germanium(IV) sulfide (I-42d, no. 122), +1.2% axial strain in the [110] direction
functional: DFT-PBEsol
remark: without LO-TO splitting
top optical phonon: 397 cm⁻¹